Simulation summary

compound	symmetry	case	theory	remark	result
theta-TaN	P-6m2	+1.5% biaxial strain in the (10-10) plane, other dimensions held	r²SCAN	-	average DOS within approximately ±0.2 eV of the Fermi level 0.026 states/eV per atom; E(ε) − E(0) 13.29 meV per atom; mean biaxial stress (tension positive) 12.77 GPa
YScZr	I4mm, #107	-	rVV10	doubtful: it includes the strain energy of another functional's geometry	E_form 0.08 eV/atom
ScZr2PdCu2Al3	Amm2, #38	-	HSE06	-	E_form -0.63 eV/atom
Y2NiCuC	P4/mmm	-	r²SCAN	-	volume 17.7 A^3/atom